{"compound": "OH-Si(111) (every atop Si site bearing one OH)", "system": "etch step (*Si)3Si(OH) + HBr(g) → (*Si)3SiBr + H2O(g) (HBr replacing OH), computational cell spanning 1.15 nm² in the surface plane", "method": "r2SCAN+rVV10", "remark": "the saddle covers only a later part of the step", "zero-point correction to the activation barrier (from the adsorbed state) [eV]": 0.05}
{"compound": "O vacancy near the interface of ZrO₂/SiO₂ on Si(001)", "system": "1.7 Å into amorphous SiO₂ from interface 3 (second SiO₂/ZrO₂ interface), site bonded to 2 Si", "method": "TASK", "remark": "one site in one model; shallow levels aren't counted; includes a wider rearrangement of the stack", "stable charge with the Fermi level at the VBM of Si [e]": 2, "stable charge with the Fermi level at the CBM of Si [e]": 0.00}
{"compound": "Cu", "space_group": "Fm-3m", "system": "Co-H pair (Co on Cu's site and interstitial H), 108-site supercell, 1.63 Å apart, sharing 3 host neighbours, H beside 3 Cu", "method": "DFT-r2SCAN", "remark": "not checked against measurements; the functionals find different magnetic states; a lower filling of the d orbitals may be missing", "binding energy (positive if they attract) [eV]": -0.140}
{"compound": "orthorhombic Hf1 O2", "space_group": "Pca2₁", "system": "C_O–V_O complex, charge +3, spin 1/2, on the O site with 3 Hf at a mean 2.10 Å and the O site with 4 Hf at a mean 2.18 Å, about C1 symmetry, nucleus: Hf with 7 O at 2.03 to 2.26 Å, 4.72 Å from the atom with the most spin", "method": "PBEsol on HSE06 geometries", "remark": "the electron may be partly the host's own", "net spin on the atom (in its Voronoi cell) [electrons]": 0.006}
{"compound": "rutile SnO2", "space_group": "P42/mnm", "system": "Bi on Sn's site, net spin 0 μB at charge +1 and 1 μB at charge 0", "method": "DD-r2SCAN", "remark": "from an extrapolated curve; such barriers missed their lab check, and real ones can be far lower", "classical capture barrier from the configuration-coordinate curves (electron capture at charge +1) [eV]": 0.00, "Marcus capture barrier (electron capture at charge +1) [eV]": 0.00, "Marcus capture barrier (hole capture at charge 0) [eV]": 0.88}
{"compound": "monoclinic ZrO2(010) between TiN(001) electrodes with 5.5 more O per nm²", "system": "Ti atom (bonded to 5 N at 2.04 to 2.33 Å, 1 O at 2.12 Å and 1 Cl at 2.48 Å; bonded to the added Cl; in the electrode's outer plane) at interstitial Cl (2.3 Å into the monoclinic ZrO2(010) from the electrode's outer plane) in a stack", "method": "PBEsol ΔSCF on r2SCAN geometries", "remark": "atoms' shifts narrowly missed their lab check; one small model of the interface", "core-level Ti 2p binding-energy shift (relative to the same atom without the defect) [eV]": 0.03, "initial-state part of the Ti 2p shift (relative to the same atom without the defect) [eV]": 0.11, "final-state (screening) part of the Ti 2p shift (relative to the same atom without the defect) [eV]": -0.08}
{"compound": "MoF₂ adsorbed on the (110) facet of tetragonal-phase MoSi₂ terminated by molybdenum and silicon", "method": "RPBE//rev-vdW-DF2", "remark": "the same calculation in rev-vdW-DF2 missed its lab check", "formation energy (against Mo(s), HF(g) and H2(g)) [eV]": -0.83}
{"compound": "gas-phase SiH₂I₂···Al(CH₃)₂Cl adduct formed prior to ligand exchange to SiHClI₂ and AlH(CH₃)₂", "system": "singlet spin state", "method": "r2SCAN-D4//ωB97X-D3(BJ)", "remark": "not checked against measurements", "enthalpy at 298 K relative to the separated reactants [kJ/mol]": -29.2}
{"compound": "cleavage of the Si–O bond by H₃PO₄ in water for the Si(OH)₃-OSi(OH)₃ cluster model of SiO₂", "system": "1 M etchant, 6 more waters treated explicitly, associative channel", "method": "PBE0-D3(BJ)/SMD//B3LYP-D4", "remark": "this method missed its lab check", "Gibbs energy of the reactant complex relative to the separated reactants (25 °C) [kJ/mol]": -6.1, "Gibbs energy of the first transition state relative to the separated reactants (Si-O forms, 25 °C) [kJ/mol]": 59.9, "Gibbs energy of the intermediate relative to the separated reactants (adduct, 25 °C) [kJ/mol]": 49.9, "Gibbs energy of the second transition state relative to the separated reactants (Si-O breaks and H transfer, 25 °C) [kJ/mol]": 59.6, "Gibbs energy of the product complex relative to the separated reactants (25 °C) [kJ/mol]": 5.7}
{"compound": "non-crystalline In-Ga oxide of metal composition In:Ga = 3:1", "system": "In atom (bonded to 6 O; 3.40 Å from the defect) at an O vacancy holding one H (charge +1; as H on metal; the missing O was bonded to 2 In and 2 Ga; nearest metals Ga at 1.9 Å, In at 2.3 Å, Ga at 2.4 Å, In at 2.5 Å and Ga at 3.4 Å)", "method": "DFT-r2SCAN", "remark": "such values missed their lab check, which had only other elements; a learned potential made the glass; the structure isn't a minimum in HSE06; includes a lasting rearrangement of the glass", "quadrupole coupling C_Q of ¹¹⁵In [MHz]": 79, "field-gradient asymmetry η": 0.87}
{"compound": "gas-phase dissociative electron attachment e⁻ + SbH2(NEt2) → SbH2⁻ + NEt2", "method": "PBE0-D3(BJ)//ωB97X-D3(BJ)", "remark": "not checked against measurements", "thermochemical threshold energy at 0 K [eV]": 0.58}
{"compound": "Al(CH₃CH(CH₂)CH₃)I* ⟶ Al(CH₃CH(CH₂)CH₃)* + I* over the Al termination of D023-type ZrAl₃(110)", "method": "rev-vdW-DF2", "remark": "this method missed its lab check", "activation barrier from the adsorbed reactant [eV]": 0.02}
{"compound": "amorphous Ga-Zn oxide (Ga:Zn = 2:1)", "system": "O atom (of a hydroxyl; neighbours Ga at 1.86 Å (which has 5 O), Ga at 1.93 Å (5 O); H at 0.994 Å; 0.99 Å from the defect) at interstitial H (charge -1; as a hydroxyl; nearest metals Ga at 2.4 Å, Ga at 2.4 Å, Ga at 2.7 Å, Zn at 2.8 Å and Ga at 3.1 Å)", "method": "DFT-r2SCAN", "remark": "not checked against measurements; a learned potential made the glass; metals trap two of the electrons; includes a lasting rearrangement of the glass; without the cell's charged background, about 0.2 eV higher per unit of positive charge; with the core hole its sign may differ", "initial-state O 1s binding-energy shift (relative to its element's mean in the defect-free film) [eV]": 0.51, "initial-state O 1s binding-energy shift (relative to the same atom without the defect) [eV]": 0.98}
{"compound": "quartz (SiO₂)", "space_group": "P3₂21", "system": "Ga_Si–Liᵢ complex, charge-state-specific ground-state geometry", "method": "DD-r2SCAN", "remark": "not checked against measurements", "relaxation volume (charge 0) [Å³]": 15.9, "slope of the formation energy with tensile biaxial strain in the (001) plane (charge 0) [meV/%]": -85, "slope of the formation energy with tensile strain under uniaxial stress along [100] (charge 0, minimum over orientations) [meV/%]": -50, "slope of the formation energy with tensile strain under uniaxial stress along [100] (charge 0, maximum over orientations) [meV/%]": -9}
{"compound": "reaction cyclo[CCHCHCHCH]* → CHCHCHCHC* on Si/Ti-terminated C54-TiSi2(131) (axes a < b < c)", "method": "RPBE//rev-vdW-DF2", "remark": "not checked against measurements", "reaction energy (each species adsorbed separately) [eV]": 0.66}
{"compound": "tetragonal Mg1 Se2 Zn1", "space_group": "P4̄m2", "system": "Ge_Se, atomically ordered alloy", "method": "DFT-HSE06", "remark": "this charge state isn't settled", "distance from the Ge atom to its nearest neighbour, Zn (charge 0) [Å]": 2.42, "displacement of the Ge atom from the lattice site (charge 0) [Å]": 0.20}